{"formula": "Mg₂InVO₆", "sg": "R3, No. 146", "xc": "r2SCAN meta-GGA", "ωLO,max [cm⁻¹]": 772}
{"formula": "ZnMoN2", "sg": "P63mc", "xc": "r2SCAN meta-GGA", "calculated energy gap [eV]": 0.07}
{"formula": "La2AlCrO6", "sg": "C2/m", "case": "at 300 K", "xc": "r2SCAN+U", "Λ_median of heat-carrying phonons [nm]": 12, "median speed of heat-carrying phonons [km/s]": 3.2, "median relaxation time τ of the heat carriers [ps]": 4.1}
{"formula": "CsGdMnSe3", "sg": "Cmcm", "xc": "r2SCAN+rVV10 and HSE06", "ωLO,max [cm⁻¹]": 265}
{"formula": "LiSrAs", "sg": "Pnma, No. 62", "case": "p-type conduction", "xc": "HSE06 + SOC", "largest ratio of power factor to scattering time at 300 K with a thermopower of at least 100 μV/K in magnitude [×10¹⁰ W/(m K² s)]": 4.1, "largest ratio of power factor to scattering time at 600 K with a thermopower of at least 100 μV/K in magnitude [×10¹⁰ W/(m K² s)]": 13}
{"formula": "Mg₂Cd₂Te₃Se", "sg": "C2, No. 5", "xc": "r2SCAN and r2SCAN+rVV10", "remark": "signs depend on the cell's orientation", "63 component of the linear electro-optic tensor r [pm/V]": -1.73, "22 component of the linear electro-optic tensor r [pm/V]": -0.12}
{"formula": "CuGa₃As₂Te₂", "sg": "P4̄m2, No. 115", "xc": "r2SCAN+rVV10", "% change in a per 1% change in cell volume": 0.34, "axial strain εc (%) at a volume strain of 1%": 0.32}
{"formula": "NaNdSe₂", "sg": "R3̄m, No. 166", "case": "p-type conduction", "xc": "r2SCAN + SOC", "600 K Seebeck coefficient when doped to 1e+18 carriers per cubic centimeter [uV/K]": 659, "600 K Seebeck coefficient when doped to 1e+19 carriers per cubic centimeter [uV/K]": 461, "600 K Seebeck coefficient when doped to 1e+20 carriers per cubic centimeter [uV/K]": 267, "600 K Seebeck coefficient when doped to 1e+21 carriers per cubic centimeter [uV/K]": 97}
{"formula": "Tm₂Cu₂In", "sg": "P4/mbm, No. 127", "xc": "r2SCAN meta-GGA", "u_rms of Tm along c at 298 K [Å]": 0.085, "√⟨u_⊥c²⟩ of Tm at 298 K [Å]": 0.092, "u_rms of Cu along c at 298 K [Å]": 0.108, "√⟨u_⊥c²⟩ of Cu at 298 K [Å]": 0.093, "u_rms of In along c at 298 K [Å]": 0.117, "√⟨u_⊥c²⟩ of In at 298 K [Å]": 0.088}
{"formula": "K3DySi2O7", "sg": "P63/mcm", "xc": "r2SCAN meta-GGA", "phonon contribution to the Helmholtz free energy (T = 50 K) [meV per atom]": 70, "phonon contribution to the Helmholtz free energy (T = 100 K) [meV per atom]": 68, "phonon contribution to the Helmholtz free energy (T = 200 K) [meV per atom]": 56, "phonon contribution to the Helmholtz free energy (T = 298 K) [meV per atom]": 36, "phonon contribution to the Helmholtz free energy (T = 600 K) [meV per atom]": -60, "phonon contribution to the Helmholtz free energy (T = 1000 K) [meV per atom]": -240}
{"formula": "palladium pyrophosphate", "sg": "C2/c, No. 15", "case": "p-type conduction", "xc": "HSE06 + SOC", "remark": "The holes are so heavy that they may hop rather than move in bands, which the calculation assumes", "600 K Seebeck coefficient when doped to 1e+18 carriers per cubic centimeter [uV/K]": 820, "600 K Seebeck coefficient when doped to 1e+19 carriers per cubic centimeter [uV/K]": 622, "600 K Seebeck coefficient when doped to 1e+20 carriers per cubic centimeter [uV/K]": 423, "600 K Seebeck coefficient when doped to 1e+21 carriers per cubic centimeter [uV/K]": 222}
{"formula": "Mn₇Pd₉", "sg": "I4/mmm, No. 139", "case": "temp. 300 K", "xc": "r2SCAN meta-GGA", "Λ_median of heat-carrying phonons [nm]": 19, "median speed of heat-carrying phonons [km/s]": 2.6, "median relaxation time τ of the heat carriers [ps]": 6.5}
{"formula": "cubic nickel(II) oxide", "xc": "PBEsol+U", "high-frequency dielectric constant": 5.80, "ionic dielectric constant": 6.95, "optical refractive index": 2.41, "birefringence magnitude": 0.000, "reflectance R (hν < Eg)": 0.171, "high-frequency polarizability α∞ [Å³ per formula unit]": 2.68, "experiment": "electronic permittivity 5.4, refractive index 2.27 (bunsenite, rock-salt, at 671 nm), size of the birefringence 0.003 (at 590 nm, thin layer, single antiferromagnetic domain below Néel temperature, optic axis [111], approximate)"}
{"formula": "Ba₂YGaTe₅", "sg": "Cmc2₁, No. 36", "case": "p-type conduction", "xc": "HSE06 + SOC", "largest ratio of power factor to scattering time at 300 K with a thermopower of at least 100 μV/K in magnitude [×10¹⁰ W/(m K² s)]": 4.3}
{"formula": "ordered Hf₀.₅Ti₀.₅N", "sg": "I4₁/amd, No. 141", "xc": "r2SCAN meta-GGA", "ρ (I ∥ a) at 300 K [μΩ cm]": 24, "electrical resistivity along the c axis at 300 K [μΩ cm]": 32}
{"formula": "LaMg₂TaN₄", "sg": "Pmn2₁, No. 31", "xc": "r2SCAN meta-GGA", "index of refraction for a-polarized light": 2.397, "refractive index for polarisation parallel to the b-axis": 2.259, "nc": 2.329}
{"formula": "Ag₂HgSnSe₃S", "sg": "Cm, No. 8", "xc": "r2SCAN+rVV10", "ΔEf [eV per atom]": -0.27}
{"formula": "NbSn₂", "sg": "Fddd, No. 70", "xc": "r2SCAN meta-GGA", "Nb-projected ⟨ωph⟩ [cm⁻¹]": 182, "Sn-projected ⟨ωph⟩ [cm⁻¹]": 104}
{"formula": "ZrSn₂O₆", "sg": "P3̄1m, No. 162", "case": "n-type conduction", "xc": "r2SCAN + SOC", "largest ratio of power factor to scattering time at 300 K with a thermopower of at least 100 μV/K in magnitude [×10¹⁰ W/(m K² s)]": 2.6}
{"formula": "iridium", "case": "temp. 300 K", "xc": "r2SCAN meta-GGA", "cutoff frequency for 50% of the phonon heat transport [cm⁻¹]": 121, "cutoff frequency for 90% of the phonon heat transport [cm⁻¹]": 153}
{"formula": "Ca2CdAs2", "sg": "Cmc21", "case": "holes", "xc": "HSE06 + SOC", "900 K Seebeck coefficient when doped to 1e+18 carriers per cubic centimeter [uV/K]": 621, "900 K Seebeck coefficient when doped to 1e+19 carriers per cubic centimeter [uV/K]": 424, "900 K Seebeck coefficient when doped to 1e+20 carriers per cubic centimeter [uV/K]": 238, "900 K Seebeck coefficient when doped to 1e+21 carriers per cubic centimeter [uV/K]": 106}
{"formula": "BaAg₂O₂", "sg": "I4₁/amd, No. 141", "xc": "r2SCAN meta-GGA", "ωLO,max [cm⁻¹]": 570}
{"formula": "sodium germanate", "sg": "Cmc2₁, No. 36", "xc": "HSE06 hybrid DFT", "high-frequency dielectric constant": 2.48, "optical refractive index": 1.57, "birefringence magnitude": 0.019, "reflectance R (hν < Eg)": 0.050, "high-frequency polarizability α∞ [Å³ per formula unit]": 6.50, "experiment": "refractive index 1.59 (orthorhombic, at 589 nm)"}
{"formula": "BaSrMn₂O₅", "sg": "P4/mmm, No. 123", "case": "temp. 600 K", "xc": "r2SCAN+U", "lattice contribution to the thermal conductivity [W/(m·K)]": 4.1, "kL (no isotope scattering) [W/(m·K)]": 4.1, "phonon thermal conductivity for a grain size of 100 nm [W/(m·K)]": 3.1, "lattice thermal diffusivity [mm²/s]": 1.4, "CV per unit volume [MJ/(m³ K)]": 2.99, "heat-capacity-weighted anharmonic linewidth-to-frequency ratio in percent": 4.4}
{"formula": "RbAuO₂", "sg": "Cmcm, No. 63", "case": "n-type conduction", "xc": "r2SCAN + SOC", "900 K Seebeck coefficient when doped to 1e+18 carriers per cubic centimeter [uV/K]": -802, "900 K Seebeck coefficient when doped to 1e+19 carriers per cubic centimeter [uV/K]": -603, "900 K Seebeck coefficient when doped to 1e+20 carriers per cubic centimeter [uV/K]": -406, "900 K Seebeck coefficient when doped to 1e+21 carriers per cubic centimeter [uV/K]": -215}
{"formula": "Rb₂CaP₂O₆", "sg": "R3̄m, No. 166", "case": "temp. 600 K", "xc": "r2SCAN meta-GGA", "phonon frequency below which 50% of the heat is carried for a grain size of 100 nm [cm⁻¹]": 89, "phonon frequency below which 90% of the heat is carried for a grain size of 100 nm [cm⁻¹]": 515}
{"formula": "LaZr₂F₁₁", "sg": "Ibam, No. 72", "xc": "r2SCAN meta-GGA", "square root of the per-axis mean-square displacement (MSD) of La at 0 K [Å]": 0.032, "square root of the per-axis mean-square displacement (MSD) of Zr at 0 K [Å]": 0.033, "square root of the per-axis mean-square displacement (MSD) of F at 0 K [Å]": 0.070}
{"formula": "CdZn3Se4", "sg": "P-43m", "xc": "r2SCAN meta-GGA", "square root of the per-axis mean-square displacement (MSD) of Cd at 298 K [Å]": 0.125, "square root of the per-axis mean-square displacement (MSD) of Zn at 298 K [Å]": 0.119, "square root of the per-axis mean-square displacement (MSD) of Se at 298 K [Å]": 0.104}
{"formula": "TiGeMoO₆", "sg": "P3̄1c, No. 163", "xc": "r2SCAN+U", "remark": "without LO-TO splitting", "highest optical phonon frequency at Γ [cm⁻¹]": 761}
{"formula": "In7AlP8", "sg": "F-43m", "case": "at 300 K", "xc": "r2SCAN+rVV10", "Λ_median of heat-carrying phonons [nm]": 470, "median speed of heat-carrying phonons [km/s]": 2.3, "median relaxation time τ of the heat carriers [ps]": 170}
{"formula": "La₄N₂Se₂S", "sg": "C2/m, No. 12", "xc": "r2SCAN meta-GGA", "average self-force constant of La [N/m]": 150, "average self-force constant of N [N/m]": 152, "average self-force constant of Se [N/m]": 56, "average self-force constant of S [N/m]": 101}
{"formula": "AlSnSe₂", "sg": "I4/mcm, No. 140", "xc": "r2SCAN + SOC", "remark": "The undoped crystal's own electrons and holes change the coefficient by 10 μV/K or more up to 10²¹ per cm³ at 300 K, up to 10²¹ at 600 K and up to 10²¹ at 900 K, and the second set's often at heavier doping and lower temperature too. Those values, of which some even have their sign reversed, hang on the overlap, and on giving electrons and holes the same relaxation time. r2SCAN can close a real gap. HSE06 gives these bands no gap", "intrinsic Seebeck coefficient at 300 K with DOS scattering [uV/K]": 27, "intrinsic Seebeck coefficient at 600 K with DOS scattering [uV/K]": 40, "intrinsic Seebeck coefficient at 900 K with DOS scattering [uV/K]": 53}